Calculated properties

| Compound | Case | Functional | Remark | Result |
|---|---|---|---|---|
| interstitial Si near the interface of SiO2 on Si(001) (model 3) | 5.4 Å on the Si side of interface 1, coordinated by 4 Si at charge +2 and by 4 Si at charge -1 | HISS | one site in one model; the defect moves or rebonds away from this site; its depth differs with its charge; the same calculation in HSE06 missed its lab check | +2/0 CTL with respect to the VBM of Si 0.70 eV |
| bare tetragonal W2N(001), of the β-Mo2N type | etch step *NH + HCl(g) → Cl (on 2 W) + *NH-H (HCl splitting its H-Cl bond; once the site has reacted with 1 HCl), 1.46 nm² surface cell | RPBE//r²SCAN+rVV10 | not checked against measurements; a barrierless path may exist; a higher saddle may lie on the way; a lower path may exist; its electronic state is in doubt; the reference surface relaxed to a lower form; the saddle covers only a later part of the step; the surface is metastable, as it has a lower form | activation energy from the initial state 1.54 eV; energy of the TS referenced to the separated reactants -0.28 eV |